Calculated properties

We ran scalar-relativistic CCSD(T) on the P–Se pair (neutral atoms, isolated) (lowest electronic state found, classical scattering by the repulsive part of the potential, by centre-of-mass energy) (remark: not checked against measurements) and found that its momentum-transport cross section for collisions at 100 eV is 3.59 Å², its momentum-transport cross section for collisions at 300 eV is 2.05 Å² and its momentum-transport cross section for collisions at 1000 eV is 1.03 Å².
When Bi on In's site in bixbyite In2O3 [Ia-3] (on the In site with 6 O neighbours at a mean 2.19 Å, net spin 1 μB at charge +1 and 0 μB at charge 0) is calculated with r2SCAN (remark: such energies were too low in their lab check), the vertical photoionization energy for electron emission from charge state 0 is 1.18 eV.
We ran r2SCAN molecular dynamics on the recoil ejection of Cl from the surface of initially bare TiN(100), then modified (N replaced by 3 Cl: 1.4 per nm²) (kick along the outward normal to the Cl atom, which has 4 Cl-Ti bonds to the surface and lies 0.95 Å below the highest atom, 0.71 nm² cell at 0 K, one trajectory after a recoil of 4.784 eV) (remark: the fragment may still share charge with the slab where its flight was stopped) and found that its maximum restoring force F_max on Cl is 1.86 eV/Å, its outward normal displacement of Cl at peak force is 1.05 Å, its off-normal flight angle at the point of Cl escape is 0 deg, its kinetic energy of Cl parallel to the surface at the moment of escape is 0.00 eV, its instantaneous kinetic energy of the substrate atoms as the Cl breaks clear is 0.07 eV and its maximum substrate atom displacement at the moment of Cl escape is 0.09 Å.
We ran r2SCAN on an O atom (bonded to 1 In and 2 Ga at 1.85 to 2.15 Å) in low-density amorphous InGaZnO₄ (4.75 g/cm³) (defect-free, quenched sample 5) (remark: such values missed their lab check; a learned potential made the glass) and found that its ¹⁷O quadrupolar coupling constant C_Q is 5.31 MHz and its quadrupolar asymmetry is 0.31.
We ran r2SCAN on r2SCAN+rVV10 geometries on 2H-MoS2 (P63/mmc) with Ta on 4.17% of the Mo sites (7.7×10²⁰ cm⁻³) (bulk layered crystal, periodic array of neutral dopants, at the undoped r2SCAN+rVV10 lattice, no spin-orbit coupling) (remark: not checked against measurements) and found that its free-hole-to-acceptor ratio p/NA is 1.
When an N atom (bonded to 1 Al at 1.89 Å and 3 Ga at 1.95 Å; 5.1 Å from the defect's centre; 4.2 Å into the Al0.25Ga0.75N from the interface at the N face (000-1) of GaN) at an N vacancy (charge 0; spin moment 1 μB; 0.9 Å into the GaN from the interface at the N face (000-1) of GaN) in a stack of pseudomorphic Al0.25Ga0.75N on GaN(0001) is calculated with HSE06 ΔSCF (remark: atoms' shifts narrowly missed their lab check; one small model of the interface; the alloy is an ordered stand-in; the mean of any spin-split line), the defect-induced shift in the N 1s binding energy of the same atom is 0.05 eV.
We ran transition-state theory on r2SCAN+rVV10 on the reaction Hf(NMe2)4 → C8H23HfN4* + H* (by C-H scission; Hf(NMe2)4 = tetrakis(dimethylamido)hafnium) at a full inhibitor layer of 1-hexyne (bound by BuCCH → C6H9* + ½ H2; 6.1 per nm²) on Cu(111) (clean surface) (1.48 nm² cell, gas at 10 Pa) (remark: not checked against measurements; a surface atom is drawn up, over an unknown barrier; from a constrained structure, not a true saddle; with estimated vibrations) and found that its lg(A/s⁻¹) for the forward reaction of the adsorbed reactant, T = 250 °C is 9.9 and its decadic logarithm of the rate coefficient in s⁻¹ for reaction out of the adsorbed state at 250 °C is -32.6.
When a rutile-based superlattice of TiO₂ and GeO₂ layered parallel to the (101) plane (1 and 1 cation planes in turn, stress-free, space group P21/c, the ideal rutile cell's axes, single domain at 0 K and fixed strain) is calculated with PBEsol (remark: the same calculation in r2SCAN+rVV10 missed its lab check; a very soft mode makes the permittivity uncertain normal to the layers; undoped rutile TiO2 comes out much too soft), the lowest principal static dielectric constant is 37.9, the intermediate principal value of the static permittivity tensor is 830 and the maximum static dielectric eigenvalue ε_max is 880.
When the reaction O-H* + Si2H6 → O-SiH2(SiH3)* + H2 on amorphous Si₂N₂O (1.7 NH₂/nm², 3.4 OH/nm², 3.4 NH/nm²) (1.18 nm² cell) is calculated with HSE06-D3(BJ)//r2SCAN+rVV10 (remark: not checked against measurements; its edge-sharing tetrahedra may be unusually reactive; one patch of a glass that a learned potential made; the slab has a lower form), the ΔEr for forming the adsorbed products from the non-interacting reactants is -1.01 eV and the overall reaction energy, separated reactants to separated products is -1.03 eV.
When the gas-phase dissociative electron attachment e⁻ + SiBr(NMe2)3 → SiBr(NMe2)2⁻ + NMe2 is calculated with r2SCAN-D4//ωB97X-D3(BJ) (remark: not checked against measurements), the Eth (thermochemical, 0 K) is 2.18 eV.
We ran PBEsol on rutile-phase TiO₂ doped substitutionally with 1 Al in place of Ti and interstitially with 1 H per 8 formula units (lowest arrangement found, (110) film clamped to the lattice of RuO2, space group P1) (remark: not checked against measurements) and found that its energy cost of straining the stress-free cell is 85.5 meV per formula unit, its average in-plane stress (tensile positive) is 4.0 GPa, its in-plane misfit strain from the basal lattice constant (tensile positive) is -2.63 % and its imposed in-plane lattice strain via the c-axis length (+ = tensile) is 5.41 %.
We ran RPBE//rev-vdW-DF2 on SiCl₂CH₃ on tetragonal MoSi₂(112) with Si termination (remark: the same calculation in rev-vdW-DF2 missed its lab check; some starts fell apart, so it may be short-lived) and found that its reaction energy of formation from gaseous CH₄, SiH₄, HCl and H₂ is -1.67 eV.